Calculated properties

compound & symmetry & system & experimental value & theory & remark & E$_{surf}$ [J m-2] \\
\hline
VWMoSi$_6$(100) surface & Fmm2 & thickness t = 6.7 Å & - & PET-MAD-S 1.6 (machine-learned potential) & - & 2.31 \\
HfMoN2 & P-6m2 & (11-20) surface, 6.0 Å film & - & PBE & doubtful: it includes the strain energy of another functional's geometry & 1.56 \\
alpha-titanium(0001) surface & P6$_3$/mmc & thickness t = 13.9 Å & Ti (P63/mmc): mean surface energy = 1.7 J/m² & PW91 & doubtful: it includes the strain energy of another functional's geometry & 1.95 \\
titanium dioxide(10$\bar{1}$1) surface & P6$_2$22 & thickness t = 7.8 Å & TiO2 (rutile, P42/mnm): mean surface energy = 2.2 J/m² (surface enthalpy) & PBE & doubtful: it includes the strain energy of another functional's geometry & 0.32 \\
SrZn$_2$Sb$_2$(11$\bar{2}$0) surface & P$\bar{3}$m1 & thickness t = 9.0 Å & - & AM05 & doubtful: it includes the strain energy of another functional's geometry & 0.49 \\
CoAg(11$\bar{2}$0) surface & P$\bar{6}$m2 & thickness t = 9.3 Å & - & optB86b-vdW & doubtful: it includes the strain energy of another functional's geometry & 1.23 \\
ZrSiC$_2$(10$\bar{1}$0) surface & P6$_3$mc & thickness t = 5.7 Å & - & PBEsol & - & 1.43 \\
NbRu$_2$Al(110) surface & Fm$\bar{3}$m & thickness t = 6.5 Å & - & PET-OMAD-S (machine-learned potential) & - & 2.69 \\
stishovite (silica) & P4$_2$/mnm & (001) face, thickness t = 6.7 Å & SiO2 (amorphous): mean surface energy = 0.259 J/m² (296 K, surface enthalpy, dried precipitated silica gel, heat of solution calorimetry) & PBEsol & doubtful: it includes the strain energy of another functional's geometry & 3.28 \\
ordered W$_{0.5}$Mo$_{0.5}$Si$_2$(110) surface & C2/m & thickness t = 8.9 Å & - & MACE-MPA-0 (machine-learned potential) & - & 2.31 \\
Si$_4$CGe$_3$(010) surface & Cm & thickness t = 5.5 Å & - & LDA & - & 1.13 \\
zinc zirconate(11$\bar{2}$0) surface & R3c & thickness t = 7.9 Å & - & LDA & doubtful: it includes the strain energy of another functional's geometry & 1.60 \\
AgAlSeTe(010) surface & Cc & thickness t = 8.8 Å & - & PET-OMat-S (machine-learned potential) & - & 0.26 \\
Mo3TlTe3 & P63/m & (10-10) surface, 8.4 Å film & - & PBEsol & doubtful: it includes the strain energy of another functional's geometry & 0.13 \\
AlSnN$_2$Br(100) surface & I$\bar{4}$m2 & thickness t = 5.5 Å & - & PBEsol & - & 0.98 \\
ScAu$_2$(001) surface & I4/mmm & thickness t = 17.6 Å & - & r2SCAN & doubtful: it includes the strain energy of another functional's geometry & 1.59 \\
PbSb2O6-type SrSb2O6 & P-31m & (11-20) surface, 8.0 Å film & - & PBE & - & 1.10 \\
PdNiGe2 & Pmc21 & (010) surface, 18.0 Å film & - & PET-OMat-S (machine-learned potential) & - & 1.25 \\
PdNi(11$\bar{2}$0) surface & R$\bar{3}$m & thickness t = 6.6 Å & - & LDA & - & 2.51 \\
ordered SnSe$_{0.5}$Te$_{0.5}$(11$\bar{2}$0) surface & R$\bar{3}$m & thickness t = 8.6 Å & - & PBEsol & - & 0.33 \\
NiFe & Cmmm & (010) surface, 5.4 Å film & - & PET-OMat-S (machine-learned potential) & - & 2.38 \\
yttrium niobate(100) surface & P2$_1$ & thickness t = 10.2 Å & - & PBE & doubtful: it includes the strain energy of another functional's geometry & 0.92 \\
B3N2As & Imm2 & (100) surface, 8.6 Å film & - & LDA & - & 0.69 \\
lead sulfite(010) surface & P2$_1$/m & thickness t = 10.6 Å & - & PBEsol & - & 0.35 \\